First-principles data

Ag2InGaS4 (silver indium gallium sulfide) (I-4), +3.6% shear strain between [001] and [100] by GGA-PBE => hole conductivity effective mass (directional harmonic mean) 0.316 mₑ, strain energy 2.341 meV/atom, τ 0.890 GPa
CuLaOS (P4/nmm) by AM05 => hole conductivity effective mass (directional harmonic mean) 0.766 mₑ
YAlGa2N4 (yttrium aluminum gallium nitride) (I-4), -0.8% uniaxial strain along [001] by GGA-PBEsol => hole conductivity effective mass (directional harmonic mean) 1.708 mₑ, strain energy 0.180 meV/atom, uniaxial stress σ (positive in tension) -0.546 GPa
Zn2InGaO5 (P63/mmc), +3% biaxial strain in the (0001) plane by GGA-PBEsol => hole conductivity effective mass (directional harmonic mean) 2.895 mₑ, strain energy 15.27 meV/atom, direction-averaged in-plane stress σ_ip (positive for tension) 6.694 GPa